DFT results

extra H atom at an interstitial site near the amorphous Y2O3/amorphous SiO2 interface, 5.6 Å into the amorphous Y2O3 from interface 2, bonded to 1 O + 1 Y at charge +1, bonded to 4 Y at charge -2, Fermi level at the VBM of amorphous Y2O3, against H2 molecules; HISS (remark: one site in one model; its depth differs with its charge; not checked against measurements); E^f (q = -1): 3.38 eV; E^f (q = -2): 9.45 eV
(101) surface of α-cristobalite SiO2 with 4.9 Q³ silanols per nm², reaction O-Si(OMe)3* + H2O → O-Si(OH)(OMe)2* + MeOH (co-reactant's ligand exchange; following O-H* + Si(OMe)4 → O-Si(OMe)3* + MeOH; the grafted Si is bonded to one O of the surface), periodic cell with a 1.63 nm² cross section; transition-state theory on rev-vdW-DF2//r2SCAN+rVV10 (remark: r2SCAN+rVV10 missed its lab check on barriers; a higher saddle may lie on the way); log10 of the number of barrier crossings per second per free site from the gas at 1 Torr and 100 °C: -5.1; log10 of the number of barrier crossings per second per free site from the gas at 1 Torr and 200 °C: -4.1; log10 of the number of barrier crossings per second per free site from the gas at 1 Torr and 300 °C: -3.4; log10 of the number of barrier crossings per second per free site from the gas at 1 Torr and 400 °C: -2.9; base-10 logarithm of the forward reaction rate constant (s⁻¹) from the adsorbed complex at 100 °C: -2.9; base-10 logarithm of the forward reaction rate constant (s⁻¹) from the adsorbed complex at 200 °C: -0.1
a-InGaZnO (In:Ga:Zn = 1:4:1), O atom (bonded to 1 In and 2 Ga; 1.86 Å from the defect) at interstitial H (charge +1; as a hydroxyl; nearest metals Ga at 2.4 Å, Ga at 2.4 Å, Ga at 2.7 Å, In at 3.1 Å and Ga at 3.1 Å); HSE06 on r2SCAN geometries (remark: such values missed their lab check; a learned potential made the glass); ¹⁷O quadrupole coupling constant (C_Q): 4.49 MHz
Ga on As's site near the interface of Al2O3 on In0.5Ga0.5As(110), 5.1 Å into the In0.5Ga0.5As from interface 1, the upper (110) face of In0.5Ga0.5As against Al2O3, at a site bonded to 2 Ga + 2 In; HSE06 (remark: one site in one model; one charge is only metastable; this method missed its lab check); ε_vert(-1→-2) − E_VBM(In0.5Ga0.5As): 0.84 eV; E(q = -2, geometry of q = -1) − E(q = -2, relaxed geometry): 0.26 eV; mass-weighted displacement ΔQ between charge states -1 and -2: 3.8 amu^½ Å
single S-for-Co substitution 3.8 Å under the mixed Co–Si termination of CoSi2(110); rev-vdW-DF2 (remark: this method missed its lab check on pure metals); substitutional formation energy (S from H2S(g) − H2(g), Co to ferromagnetic solid Co): 1.89 eV
monoclinic Ga2O3, Ca–Fe defect pair (Ca_Ga–Fe_Ga), charge +1, spin 3/2, on the Ga site with 6 O at a mean 2.00 Å and the Ga site with 6 O at a mean 2.00 Å, about C1 symmetry, nucleus: O with 1 Fe at 1.91 Å and 3 Ga at 1.91 to 2.25 Å, 1.91 Å from the atom with the most spin; PBEsol on HSE06 geometries (remark: the ground state is unsure); ¹⁷O isotropic hyperfine coupling constant: -1.41 MHz; anisotropic part b of the ¹⁷O hyperfine interaction (A∥ = a_iso + 2b): 2.55 MHz; ¹⁷O C_Q: -4.48 MHz; Voronoi atomic spin population ρ: -0.014 electrons
clean Ir(111), band of the antisymmetric deformation of CH3 bonded to Si (6 modes per cell) at the reacting site before the step SiMe3* → SiMe2* + Me* (earlier: SiMe3(NMe2) dissociates at its bond to NMe2), lateral cell size 1.0 nm²; PBEsol (remark: such values missed their lab check in r2SCAN+rVV10); harmonic vibrational frequency (intensity-weighted average): 1364 cm-1
4H-SiC, Re replacing Si (Re_Si), 4H, defect at Si(k), charge state +2 with S = 1/2, symmetry close to C1; PBEsol on HSE06 geometries; total spin population on the C atoms: 0.20 electrons; total spin population on the Re atoms: 0.60 electrons; total spin population on the Si atoms: 0.20 electrons
freely suspended single-layer graphene, one impact of a neutral 25 eV Ar atom, normal incidence, aimed 0.1 Å from the center of the widest gap in the top layer, impact parameters 1.32 and 1.36 Å to two top-layer C atoms, slab temperature 0 K, depth measured from the topmost host atom (negative above it); r2SCAN molecular dynamics (remark: one trajectory, not a mean); depth z of the projectile 1.2 fs into the simulation: -3.17 Å; depth z of the projectile 7.1 fs into the simulation: -2.52 Å; depth z of the projectile 13.2 fs into the simulation: -1.87 Å; depth z of the projectile 20.4 fs into the simulation: -1.25 Å; depth z of the projectile 22.3 fs into the simulation: -1.13 Å; depth z of the projectile 48 fs into the simulation: -1.14 Å
a-InGaZnO (In:Ga:Zn = 5:1:6), Ga atom (bonded to 4 O; 2.58 Å from the defect) at interstitial H (charge +1; as a hydroxyl; nearest metals Zn at 2.4 Å, Ga at 2.6 Å, Zn at 2.6 Å, Zn at 2.7 Å and In at 2.8 Å); LAK on r2SCAN geometries (remark: such values missed their lab check; a learned potential made the glass; the sign means little, as η is near 1); quadrupole interaction constant C_Q of the ⁷¹Ga nucleus: 9.8 MHz
a-InGaZnO (In:Ga:Zn = 3:1:2), In atom (with a share of the trapped electrons; neighbours O at 2.20, 2.28, 2.29 and 2.38 Å; H at 1.83 Å; nearest metal Ga at 2.63 Å; 1.83 Å from the defect) at an O vacancy with one H 2.8 Å away (charge -1; as H on metal; the missing O was bonded to 1 In, 1 Ga and 2 Zn; the metals nearest to the vacant site are Ga at 1.5 Å, In at 1.8 Å, Zn at 2.7 Å, Zn at 2.9 Å and Zn at 3.0 Å); LAK ΔSCF on r2SCAN geometries (remark: not checked against measurements; a learned potential made the glass; it may ionize in a larger cell; metals trap two of the electrons, and in HSE06 such forms are almost never as stable as charge +1; without the cell's charged background, about 0.2 eV higher per unit of positive charge); ΔE_B(In 3d) with respect to the pristine-film In average: -0.75 eV
CH3C(C)C(C)CH2 adsorbed on Al/Ru-terminated RuAl(110); rev-vdW-DF2 (remark: this method missed its lab check); formation energy ΔE_f with respect to gaseous CH4 and H2: 5.93 eV
180° domain wall on (110) in polar orthorhombic (Pca21) Zr0.75Hf0.25O2, with the tetragonal pattern kept and the polar layers shifted by half a cell, cations ordered with one Hf in each 12-atom cell; HSE06 on r2SCAN+rVV10 geometries (remark: not checked against measurements); calculated energy band gap (of a single domain, on the supercell's k-mesh): 5.6 eV; calculated energy band gap (with the walls, on the supercell's k-mesh): 5.5 eV; VBM shift relative to a single domain: 0.08 eV; conduction band offset relative to a single domain: 0.00 eV
polar orthorhombic HfO2 (Pca2_1, #29), C–Mg defect pair (C_O–Mg_Hf), charge +2, at a 3-fold site of O, C1 symmetry, local vibrational mode: the 3rd highest of 3; r2SCAN (remark: may lie within the host's longitudinal optical band); mode kinetic energy fraction on O at 1.30 Å from the defect's C: 0.42; mode kinetic energy fraction on O at 1.32 Å from the defect's C: 0.39; fraction of the mode's kinetic energy localized on the defect's C atom: 0.15
a single Ti adatom on TiN(111), with a full layer of NH in the places of the next N; transition-state theory on RPBE (remark: the same calculation in r2SCAN+rVV10 missed its lab check on barriers; it has partly or wholly broken a bond of the surface; an idealized termination; the prefactor is assumed, and may be tenfold off); Γ_hop per path in the easiest direction at 25 °C: 6.2e-12 s⁻¹; Γ_hop per path in the easiest direction at 100 °C: 5.2e-07 s⁻¹; Γ_hop per path in the easiest direction at 250 °C: 0.23 s⁻¹; Γ_hop per path in the easiest direction at 400 °C: 330 s⁻¹
amorphous Ga-Zn oxide (Ga:Zn = 5:1), Ga atom (bonded to 5 O; to 4 O without the defect; 3.58 Å from the defect) at an O vacancy (charge +2; the missing O was bonded to 3 Ga; nearest metals Ga at 2.0 Å, Ga at 2.1 Å, Ga at 2.7 Å, Ga at 2.9 Å and Ga at 3.3 Å); r2SCAN (remark: such values missed their lab check; a learned potential made the glass; includes a lasting rearrangement of the glass); quadrupole interaction constant C_Q of the ⁷¹Ga nucleus: -13.0 MHz; quadrupole asymmetry parameter η: 0.52